{"compound": "diamond cubic Si", "space_group": "Fd-3m", "system": "Se on Si's site next to Se on Si's site, charge +1, spin 1/2, about D3d symmetry, nucleus: Si with 4 Si at 2.35 to 2.37 Å, 3.74 Å from the atom with the most spin, mean of 12 alike", "method": "HSE06", "remark": "probably depends on the cell's size; sensitive to the k-mesh", "net spin on the atom (in its Voronoi cell) [electrons]": 0.008, "net s spin on the atom (in its PAW sphere) [electrons]": 0.001, "net p spin on the atom (in its PAW sphere) [electrons]": 0.001}
{"compound": "monoclinic HfO2", "space_group": "P21/c", "system": "Sr on Hf's site next to interstitial Cu, charge +2, spin 1/2, about C1 symmetry, nucleus: Hf with 7 O at 2.01 to 2.33 Å, 2.08 Å from the atom with the most spin", "method": "PBEsol on HSE06 geometries", "net spin on the atom (in its Voronoi cell) [electrons]": -0.009}
{"compound": "HfZrO4", "space_group": "Pc", "system": "Ta on Hf's site, polar orthorhombic phase, Hf and Zr in alternate (001) planes, charge -2, spin 1/2, about C1 symmetry, nucleus: Hf with 7 O at 2.06 to 2.44 Å, 3.13 Å from the atom with the most spin", "method": "r2SCAN on HSE06 geometries", "remark": "this charge is never the stable one", "net spin on the atom (in its Voronoi cell) [electrons]": 0.086}
{"compound": "baddeleyite (zirconium oxide)", "system": "Nb incorporated on the Zr sublattice complexed with interstitial F, charge -1, spin 1/2, about C1 symmetry, nucleus: Nb with 7 O at 1.97 to 2.39 Å, part of the defect and with the most spin", "method": "DD-PBE0 on HSE06 geometries", "net spin on the atom (in its Voronoi cell) [electrons]": 0.762}
{"compound": "4H-SiC", "space_group": "P63mc", "system": "Au on Si's site, 4H polytype, charge +1, spin 1, on the hexagonal site of Si, about Cs symmetry, nucleus: Au with 4 C at 2.09 to 2.14 Å, part of the defect, 2.14 Å from the atom with the most spin", "method": "DD-PBE0 on HSE06 geometries", "remark": "the ground state is unsure", "net spin on the atom (in its Voronoi cell) [electrons]": 0.381}
{"compound": "diamond-cubic germanium", "space_group": "Fd3̄m", "system": "substitutional Au atom, at the measured lattice, charge -2, spin 1/2, about Cs symmetry, nucleus: Ge with 4 Ge at 2.45 to 2.46 Å, 7.94 Å from the atom with the most spin, mean of 2 alike", "method": "DD-PBE0 on HSE06 geometries", "remark": "sensitive to the k-mesh", "net spin on the atom (in its Voronoi cell) [electrons]": 0.023}
{"compound": "bixbyite yttrium(III) oxide", "system": "Ni incorporated on the Y sublattice, charge -2, spin 1/2, on the Y site with 6 O at a mean 2.28 Å, about C1 symmetry, nucleus: Y with 6 O at 2.21 to 2.35 Å, 3.21 Å from the atom with the most spin", "method": "DD-PBE0 on HSE06 geometries", "net spin on the atom (in its Voronoi cell) [electrons]": -0.013}
{"compound": "zircon-type hafnium orthosilicate", "system": "Ti incorporated on the Hf sublattice complexed with an O monovacancy, charge -2, spin 1, about Cs symmetry, nucleus: Ti with 6 O at 2.21 to 2.55 Å, part of the defect and with the most spin", "method": "DD-PBE0 on HSE06 geometries", "net spin on the atom (in its Voronoi cell) [electrons]": 1.660}